Computed values

Formula & Symmetry & System & Functional & DOS near E$_F$ (about ±0.4 eV) [states/eV per atom] \\
\hline
rhombohedral intermetallic Ti$_6$V$_7$ & R$\bar{3}$m, No. 166 & neutral Ti vacancy (14-fold site), simulation box of 52 atoms & r²SCAN+D3(BJ) & 1.638 \\